Calculated properties

## an O vacancy near the interface of Al2O3 on cation-terminated In0.5Ga0.5As(001), 2.0 Å into the amorphous Al2O3 from interface 1, the upper cation-terminated (001) face of In0.5Ga0.5As against Al2O3, total charge +2, reaction: H in the O vacancy + H on a nearby anion → the vacancy + H2
DFT (r2SCAN) results
remark: one path at one site in one model; only H's modes are counted; not checked against measurements
zero-point correction to the forward barrier (with hydrogen): -0.135 eV
zero-point correction to the forward barrier (with deuterium): -0.095 eV
zero-point correction to the reverse barrier (with hydrogen): 0.070 eV
zero-point correction to the reverse barrier (with deuterium): 0.050 eV
zero-point correction to the reaction energy (with hydrogen): -0.205 eV
zero-point correction to the reaction energy (with deuterium): -0.145 eV

## diamond-cubic germanium in Fd-3m, Hg_Ge, charge state 0, total spin S = 1, near-C₃ᵥ symmetry, experimental lattice constants
PBEsol on HSE06 geometries results
remark: the ground state is unsure; probably depends on the cell's size; sensitive to the k-mesh
net spin on all the Ge atoms: 1.86 electrons
net spin on all the Hg atoms: 0.14 electrons

## amorphous SiO2 with 1.4 free OH per nm², etch step (*O)2Si(OH)2 + H2O(g) → (*O)Si(OH)3 + *OH (H2O breaking the Si-O back bond; once the site has reacted with 1 H2O), at the Si that starts bonded to O at 1.61, O at 1.62, O at 1.63 and O at 1.63 Å, whose 1.63 Å bond breaks, 1.45 nm² cell
rev-vdW-DF2//r²SCAN+rVV10 results
remark: not checked against measurements; one patch of a glass that a learned potential made; one site of one small amorphous model; the surface is metastable, as it has a lower form
adsorption energy before reaction (negative if bound): -0.63 eV
reaction energy (from the separated reactants to the product): -0.22 eV
reaction energy (from the separated reactants to the product, at the best site found): -0.46 eV

## amorphous Ga2O3, O atom (bonded to 3 Ga; 2.68 Å from the defect) (the lower in coupling of 2 such) at an O vacancy with one H 2.5 Å away (charge -1; as H on metal; the missing O was bonded to 3 Ga; the metals nearest to the vacant site are Ga at 1.1 Å, Ga at 1.6 Å, Ga at 2.5 Å, Ga at 3.1 Å and Ga at 3.4 Å)
LAK on r²SCAN geometries results
remark: such values missed their lab check; a learned potential made the glass; metals trap two of the electrons
quadrupole coupling C_Q of ¹⁷O: -5.89 MHz

## Mo diffusion along the coincidence interface of Cu(111) with β-Si3N4(0001), matched at 9:1 surface cells, rotated by 0°, Si3N4 strained by -0.3% and -0.3%
DFT-PBEsol results
remark: the same calculation in r2SCAN missed its lab check; an idealized interface
energy of the substitutional Mo above the most stable state of Mo there: 0.00 eV
energy of the pair of substitutional Mo and a vacancy on Cu sites above the most stable state of Mo there: 0.54 eV
energy of the Mo interstitial or interstitialcy above the most stable state of Mo there: 0.41 eV

## iridium oxide (IrO2) in P4_2/mnm, rutile type, tensile loading in the [001] direction, transverse and shear stresses relaxed
DFT (r2SCAN) results
remark: not checked against measurements; run without spin, though a magnetic state lies lower at the highest stress; in r2SCAN an instability sets in before the peak
engineering tensile strain at the peak stress: 17.5 %

## CH adsorbate on the silicon-terminated (10-12) face of TaSi2 already covered by 7.9 additional silicon atoms per square nanometer, 1.53 nm² surface supercell
RPBE//rev-vdW-DF2 results
remark: the same calculation in rev-vdW-DF2 missed its lab check on clean surfaces
formation energy (against CH4(g) and H2(g)): 1.34 eV
change in adsorption energy from the clean surface (positive if weaker): 0.23 eV

## a-Ga-Zn-O (cation ratio Ga:Zn = 5:1), O atom (bonded to 3 Ga at 1.86 to 1.88 Å), melt-quench model no. 3, without defects
HSE06 on r²SCAN geometries results
remark: such values missed their lab check; a learned potential made the glass
quadrupole coupling C_Q of ¹⁷O: 5.38 MHz

## bare hex-La2O3(0001), etch step *La + *OH + HF(g) → *La-F + H2O(g) (HF turning OH into H2O; once the site has reacted with 1 HF), 1.20 nm² supercell
r²SCAN+rVV10 results
remark: not checked against measurements; a barrierless path may exist; a higher saddle may lie on the way; no saddle was found
activation barrier (from the start of the path): 0.82 eV

## sapphire (alumina), Ca_Al-Y_Al pair, charge 0, spin 1/2, about C1 symmetry, nucleus: Al with 6 O at 1.81 to 1.98 Å, 1.96 Å from the atom with the most spin
DD-PBE0 on HSE06 geometries results
remark: the isotropic part lacks core polarization
isotropic ²⁷Al hyperfine coupling a: -17.7 MHz
axial ²⁷Al hyperfine coupling b (A∥ = a + 2b): -0.49 MHz

## clean Mo(110), band of the antisymmetric deformation of CH3 bonded to three Mo (the higher in wavenumber of 2 such; one mode per cell) at the reacting site after the step Pt(MeCp)Me3 → Pt(MeCp)Me2* + Me*, 1.1 nm² supercell
r²SCAN+rVV10 results
remark: not checked against measurements; other bonds also changed, which the equation doesn't show; the product may have lower forms
infrared intensity (per cell, field normal to the surface): 0.0 km/mol

## perovskite CaTiO3 with 2 Ca replaced by Na and 2 Ti by Ta in a supercell of 8 formula units, stress-free P1 structure, one SQS configuration, axes of the pseudocubic cell with a ≤ b ≤ c
DFT-PBEsol results
remark: not checked against measurements
lattice constant a: 3.822 Å
lattice constant b: 3.825 Å
lattice constant c: 3.844 Å
volume per formula unit: 56.18 Å³

## indium phosphide (InP) in F-43m, primary P recoil, PKA bonded to 4 In, 144-atom supercell, T = 0 K, recoil about 3° off [100] and 52° from the direction to a bonded neighbor, impact parameter 1.9 Å with the In atom 4.5 Å ahead, single trajectory at a PKA energy of 10.9 eV
DFT (r2SCAN) results
remark: not checked against measurements
potential energy over the perfect crystal's (at the trajectory's highest frame): 9.23 eV

## a-Ga-Zn-O (cation ratio Ga:Zn = 1:1), O atom (bonded to 1 Ga and 2 Zn; 2.72 Å from the defect) at interstitial H (charge +1; as a hydroxyl; nearest metals Zn at 2.5 Å, Ga at 2.5 Å, Zn at 2.5 Å, Zn at 2.6 Å and Ga at 2.8 Å)
HSE06 on r²SCAN geometries results
remark: such values missed their lab check; a learned potential made the glass; includes a lasting rearrangement of the glass
quadrupole coupling C_Q of ¹⁷O: 5.57 MHz

## Co substituting for Si at the Σ11 (113)[1-10] symmetric tilt grain boundary in fluorite NiSi2, one solute atom per 0.72 nm²
DFT-PBEsol results
remark: not checked against measurements; the cut leaves faces that lie above the crystal's plain ones
Rice-Wang change in the work of separation per solute atom (negative if embrittling) (solute at its most stable site on either fracture surface): 0.38 eV

## Cd-substituted SiGe (F-43m, Si-site dopant fraction 6.25%, dopant concentration 1.5×10²¹ cm⁻³), chemically ordered alloy, periodic neutral impurities, r2SCAN lattice of the undoped host, spin-orbit coupling neglected
DFT (r2SCAN) results
remark: not checked against measurements; one dopant per cell can't show mixed charge states
number of free holes per dopant: 2